Simulation summary

Zn₂ScTi₂TaO₁₀ (P2₁/c)
functional: r2SCAN
V/N: 12 Å^3/atom

perovskite YTiO₃ (Pnma), (100) surface plane
functional: r2SCAN
r2SCAN-calculated energy of nondissociative adsorption of NH₃: -0.91 eV

Re₃TcGa₂Al₂Si₄ (P4mm), (110) surface plane
functional: r2SCAN
surface energy σ: 2.2 J/m2

Ba₃Sr₂BiCuTi₅O₁₈ (P3m1)
functional: r2SCAN
theoretical E_gap: 1.0 eV

Sr₆Mg₂Sb₂Te₅ (R3̄m)
functional: r²SCAN+rVV10
G: 23 GPa
tensile modulus: 57 GPa

(CH₄)₈(CS₂) (C2)
functional: HSE06
theoretical minimum direct energy gap: 4.89 eV

Ti3Nb2B4C4 (R-3m)
functional: PBEsol
magnetization M: 0.0 μB per atom

layered hexagonal MgMoN₂
functional: HSE06
theoretical E_gap: 1.2 eV

NaAuIn3Pb (Cmcm)
functional: revTPSS
V/N: 25 Å^3/atom

LiIn2AsSe2 (I-4m2), (100) surface
functional: r²SCAN+rVV10
surface energy σ: 0.7 J/m2

TaMo₅HTe₈ (P1̄)
functional: r2SCAN
theoretical E_gap: 0.0 eV

Co₅Pt₄Ga₃ (C2/m)
functional: r2SCAN
heat of formation: -0.3 eV atom⁻¹

SrLaMgSbO6 (P21), (012) surface
functional: r2SCAN
surface energy σ: 1.6 J/m2

Ti₃Cu₂ZnAl₆ (P4/mmm), (001) surface plane, sites: 1
functional: RPA, on RPBE's structures
H adsorption energy (RPA): -0.38 eV

PbCe₂ThGe₄O₁₆ (C222)
functional: r2SCAN
G: 56 GPa
tensile modulus: 150 GPa

Yb₄Ta₆C₉ (P2/m)
functional: r2SCAN
heat of formation: -0.5 eV atom⁻¹